Computed values

According to r2SCAN+rVV10, the calcium lead tin chloride Ca<sub>2</sub>PbSnCl<sub>8</sub> (P2/m, #10) has a Bader partial charge averaged over Ca sites of 1.61 e, a Bader partial charge averaged over Pb sites of 1.36 e, a Bader partial charge averaged over Sn sites of 1.38 e and a Bader partial charge averaged over Cl sites of -0.75 e.
According to r2SCAN+rVV10, the sodium strontium indium iodide NaSr<sub>2</sub>InI<sub>6</sub> (R3, #146) has a Bader partial charge averaged over Na sites of 0.87 e, a Bader partial charge averaged over Sr sites of 1.55 e, a Bader partial charge averaged over In sites of 0.64 e and a Bader partial charge averaged over I sites of -0.77 e.
According to r2SCAN+U, the silver copper fluoride Ag<sub>7</sub>CuF<sub>12</sub> (P-1, #2) has a Bader partial charge averaged over Ag sites of 0.99 e, a Bader partial charge averaged over Cu sites of 1.42 e and a Bader partial charge averaged over F sites of -0.69 e.
According to r2SCAN, CaAu2Ge2 (I4/mmm) has a Bader partial charge averaged over Ca sites of 1.46 e, a Bader partial charge averaged over Au sites of -0.69 e and a Bader partial charge averaged over Ge sites of -0.04 e.
According to r2SCAN, NbV<sub>2</sub>Au<sub>2</sub> intermetallic (I4/mmm, #139) has a Bader partial charge averaged over Nb sites of 0.19 e, a Bader partial charge averaged over V sites of 0.68 e and a Bader partial charge averaged over Au sites of -0.77 e.
According to r2SCAN, BaHfN2 (P4/nmm) has a Bader partial charge averaged over Ba sites of 1.39 e, a Bader partial charge averaged over Hf sites of 2.26 e and a Bader partial charge averaged over N sites of -1.83 e.
At the r2SCAN level, the niobium gallium germanide Nb<sub>4</sub>GaGe (P4/mcc, #124) shows a Bader partial charge averaged over Nb sites of 0.60 e, a Bader partial charge averaged over Ga sites of -1.12 e and a Bader partial charge averaged over Ge sites of -1.26 e.
According to r2SCAN, CsNH2SO3 (P21/c) has a Bader partial charge averaged over Cs sites of 0.92 e, a Bader partial charge averaged over N sites of -1.38 e, a Bader partial charge averaged over H sites of 0.45 e, a Bader partial charge averaged over S sites of 3.87 e and a Bader partial charge averaged over O sites of -1.44 e.